Calculated properties

Calculations on p-type conduction in CaTiN₂ (space group Pmmn, orthorhombic) with HSE06 + spin-orbit coupling yield a thermoelectric power (TEP) at 300 K with doping of 1e+18 per cubic centimetre of 436 μV/K, a thermoelectric power (TEP) at 300 K with doping of 1e+19 per cubic centimetre of 245 μV/K, a thermoelectric power (TEP) at 300 K with doping of 1e+20 per cubic centimetre of 107 μV/K and a thermoelectric power (TEP) at 300 K with doping of 1e+21 per cubic centimetre of 41 μV/K.
With r²SCAN, we obtain for SnGe3 (space group P-4m2) (at 300 K) a third-order force as a percentage of the second-order force for classical thermal displacements of 16, a percent of heat-carrying phonon scattering due to four-phonon processes of 9 and an off-diagonal contribution to lattice thermal conductivity in percent of 0.00.
With r²SCAN, we obtain for Ag₂AlF₅ (space group Immm, orthorhombic) a Fröhlich coupling constant α for electrons of 3.29, an Eb (electron polaron) of 148 meV, an e⁻ polaron eff. mass of 1.2 m_0, a Fröhlich coupling constant α for holes of 10.4 and an average energy of the polar longitudinal-optic modes of 43 meV.
Calculations on CaBi2PtO6 (space group R3) with HSE06 yield an optical permittivity ε_opt of 5.66, a refr. index of 2.38, a refractive index anisotropy (Δn) of 0.045, a sub-gap reflectivity R of 0.167 and a high-frequency polarizability α∞ of 20.6 Å³ per formula unit.
Calculations on negative charge carriers (e⁻) in PbFCl-type calcium hydride chloride (space group P4/nmm, tetragonal) with HSE06 + spin-orbit coupling yield a highest power factor normalised by the relaxation time at 600 K with a Seebeck coefficient of magnitude no less than 100 microvolts per K of 9.7 ×10¹⁰ W/(m K² s) and a highest power factor normalised by the relaxation time at 900 K with a Seebeck coefficient of magnitude no less than 100 microvolts per K of 20 ×10¹⁰ W/(m K² s).
With HSE06 + spin-orbit coupling, we obtain for negative charge carriers (e⁻) in CsAg(NO₃)₂ (space group C2/m, monoclinic) a maximum PF/τ at 300 K of 11 ×10¹⁰ W/(m K² s), a maximum PF/τ at 600 K of 17 ×10¹⁰ W/(m K² s) and a maximum PF/τ at 900 K of 18 ×10¹⁰ W/(m K² s).
With r²SCAN and HSE06, we obtain for cupric selenate (space group P2₁/m, monoclinic) a highest LO frequency of the IR-active modes of 955 cm⁻¹.
With r²SCAN + spin-orbit coupling, we obtain for CuScHfSe4 (space group Imma) (remark: The undoped crystal's own electrons and holes change the coefficient by 10 μV/K or more up to 10¹⁹ per cm³ at 300 K, up to 10²⁰ at 600 K and up to 10²⁰ at 900 K, and the second set's often at heavier doping and lower temperature too. Those values, of which some even have their sign reversed, hang on the gap, and on giving electrons and holes the same relaxation time. r2SCAN usually makes a gap too narrow. HSE06 gives these bands a gap of 0.47 eV) an intrinsic S at 300 K of -18 μV/K, an intrinsic S at 600 K of -5 μV/K and an intrinsic S at 900 K of 0 μV/K.